Calculated properties

When WB (Cmcm) is measured, the band gap is 0 eV (β, orthorhombic Bf CrB-type, metallic, no gap). With DFT-r2SCAN, we obtain for orthorhombic tungsten monoboride a theoretical electronic band gap of 0.0 eV.